TiSe3 (No. 59), temperature: 600; scattering in proportion to the density of states in r²SCAN with spin-orbit coupling; thermoelectric power of the undoped compound at 600 K, with relaxation time inversely proportional to the density of states: -2 μV/K